[RPBE] N at the fcc Cu Σ5 (310)[001] symmetric tilt GB, solute concentration at the boundary of 1 atom/0.81 nm² (remark: only its sign in r2SCAN was checked against measurements): ΔW_sep per solute atom (Rice-Wang), solute at the most stable site of either fracture surface, negative for embrittlement = -0.54 eV